Computed values

r²SCAN predicts that the (010) surface of TaNbMoP3 in Cm (4.9 Å film) has a N(E) within ~0.2 eV of E_F of 0.400 states/eV per atom. r²SCAN gives the (11-20) hexagonal ZrIrAs surface in P-6m2 (4.3 Å film) a N(E) within ~0.2 eV of E_F of 0.588 states/eV per atom. rMS-RPBEl predicts that the (110) cubic MgZrPtPd surface in F-43m (6.9 Å film) (remark: doubtful) has a N(E) within ~0.2 eV of E_F of 0.671 states/eV per atom. r²SCAN gives the (100) surface of Y4BiTe3 in I4/mmm (15.3 Å film) a N(E) within ~0.2 eV of E_F of 0.453 states/eV per atom. GGA-PBEsol predicts that tetragonal Co2PdNi2 in I4/mmm has a N(E) within ~0.2 eV of E_F of 1.056 states/eV per atom, a near-E_F spin polarization of -70.24 % and a largest on-site spin moment of 1.787 Bohr magnetons. r²SCAN predicts that the (11-20) hexagonal TaRuGe surface in P-6m2 (6.4 Å film) has a N(E) within ~0.2 eV of E_F of 0.834 states/eV per atom. GGA-PBEsol predicts that the (100) surface of YGe3 in Cmcm (8.0 Å film) (remark: doubtful) has a N(E) within ~0.2 eV of E_F of 0.630 states/eV per atom. HSE06 gives cubic WCrFeAl in F-43m a N(E) within ~0.2 eV of E_F of 0.535 states/eV per atom, a near-E_F spin polarization of -99.42 % and a largest on-site spin moment of 1.972 Bohr magnetons.